DFT results

formula  symmetry  system  functional  vacuum work function [eV]  measured
IrMg₆(001) surface  Cmcm  top layer 2 Mg, then Mg  r2SCAN meta-GGA  3.47  -
ScPdGa2  Cmcm  (010) surface, ending in Pd over 2 Ga  r2SCAN meta-GGA  4.53  -
Ga₂MgPd₂Sc(0001) surface  P3̄m1  top layer a half-occupied layer of Mg, then PdGa  r2SCAN meta-GGA  3.28  -
hexagonal dipalladium silicide(0001) surface  -  top layer Pd₃Si₂, then Pd₃Si  r2SCAN meta-GGA  4.50  Pd2Si (P-62m): work function 5.1 eV
NdRh2P2  P4/nmm  (001) surface, ending in half a plane of P over Nd  r2SCAN meta-GGA  4.19  -
CrB-type YSi  Cmcm  (001) surface, ending in YSi over YSi  r2SCAN meta-GGA  3.12  -
SnV₃(110) surface  Pm3̄n  top layer a half-occupied layer of V, then 2 Sn  r2SCAN meta-GGA  4.26  -
Ag₂ScSn₂Y(0001) surface  P3m1  top layer Y, then Sn  r2SCAN meta-GGA  3.09  -
Co2TaGa  Fm-3m  (100) surface, ending in 2 Co over TaGa  r2SCAN meta-GGA  4.19  -
AgBaSn₃(001) surface  I4mm  top layer Ag, then 2 Sn  r2SCAN meta-GGA  4.17  -
In₂Ir(010) surface  Fddd  top layer In, then Ir₂In₂  r2SCAN meta-GGA  4.36  -
Ge₆Mn₆Y(101̄0) surface  P6/mmm  top layer YMn₂Ge₂, then 2 Ge  r2SCAN meta-GGA  3.99  -